DFT results

Bi₂Sb₃GaTe₉ (Cm, monoclinic); rev-vdW-DF2; ΔH_f: -0.15 eV per atom
TiV2Ru (F-43m), (110) surface, 6.4 Å film; DFT-PBEsol; surface energy σ: 2.78 J/m2
Zn₂Cd₂S₃Te (112̄0) (R3m, rhombohedral), 8.1-Å-thick slab; GAM (remark: doubtful: it includes the strain energy of another functional's geometry); surface energy σ: 0.09 J/m2
Ga₄Ca (010) (C2/m, monoclinic), 9.1-Å-thick slab; r2SCAN+SOC; calculated energy gap: 0.00 eV
Ni₅Co₄ (100) (I4/mmm, tetragonal), 7.4-Å-thick slab; SOGGA; WF: 4.49 eV
cobalt (Co) (R3̄m, rhombohedral), (0001)-oriented surface, 6.7-Å-thick slab; DFT-PBEsol; N(E) within ~0.2 eV of E_F: 1.170 states/eV per atom; maximum spin magnetic moment on a single atom: 1.882 μ_B
NaH₃O₂ (Pbca, orthorhombic), neutral sodium vacancy (V_Na), 48-site supercell, all Δμ = 0 relative to the elemental phases; rVV10; defect formation energy: 4.66 eV
MgAu8Al2 (C2/m), (110) surface, 7.7 Å film; DFT-HSE06 (remark: doubtful: it includes the strain energy of another functional's geometry); surface energy σ: 1.08 J/m2
Y₃C, (112̄0)-oriented film, thickness ~7 Å, Lu replacing the outermost Y atoms; SG4; WF: 2.87 eV
Ir₂Ca₃B (110) (C2/c, monoclinic), 12.2-Å-thick slab; DFT-r2SCAN; surface energy σ: 0.98 J/m2
AlInTiHf (I4/mmm, tetragonal); DFT-PBEsol; average volume per atom: 18.3 Å^3/atom
ZrAg3S4 (P-43m), neutral S vacancy, 32-atom cell, from the pure elements; DFT-PBEsol; defect formation energy: 1.25 eV
Al₃Ga₂In₃P₈ (Pm, monoclinic), thallium-for-indium substitution (Tl_In) (site 2 of 3), dopant: Tl, 16.7%; DD-r2SCANH; calculated widest gap in the density of states around E_F: 2.072 eV; calculated gap between the highest occupied and lowest unoccupied levels: 2.072 eV
HfZr₂SiO₈ (I4̄, tetragonal); DFT-PBEsol (remark: doubtful: two programs disagree under PBEsol); conduction-band effective mass: 2.57 mₑ
Ag₈P (110) (I4/mmm, tetragonal), 12.1-Å-thick slab; PET-OMat-S (machine-learned potential); surface energy σ: 0.88 J/m2
AlBaSiF (P4/nmm, tetragonal), neutral barium vacancy (V_Ba), 32 atoms per supercell; DFT (LDA); calculated gap between the highest occupied and lowest unoccupied levels: 0.000 eV